DFT results

* gaseous Sc(SH)2⁻, singlet, anion of: bis(sulfanyl)scandium: ωB97X-D3(BJ) center-to-ligand Sc-S separation 2.410 angstrom, S–Sc–S angle 162 degrees
* gaseous ScS, name: scandium monosulfide: ωB97X-D3(BJ) Sc–S distance 2.109 angstrom